{"compound": "a shorted capacitor of polar (Pca21) HfO2 (001) between C-ended TiC(111) electrodes", "system": "8 cation planes thick, rock-salt TiC strained to fit the film, single domain, polarization counted from cubic fluorite, at the interface that the polarization points away from", "method": "r²SCAN+rVV10", "remark": "not checked against measurements; an electrode reconstructed; an interface reacted", "areal density of contacts from the film's O to the electrode's C [per nm²]": 2.5, "shortest length of contacts from the film's O to the electrode's C [Å]": 1.38, "mean length of contacts from the film's O to the electrode's C [Å]": 1.39, "areal density of contacts from the film's O to the electrode's Ti [per nm²]": 17.8, "shortest length of contacts from the film's O to the electrode's Ti [Å]": 2.00, "mean length of contacts from the film's O to the electrode's Ti [Å]": 2.11}